| formula | symmetry | functional | computed minimum vertical gap between the valence and conduction bands [eV] | computed band-gap energy (incl. SOC) [eV] |
|---|---|---|---|---|
| AsF5 | I4/m, no. 87 | HSE06 hybrid DFT | 6.95 | 6.72 |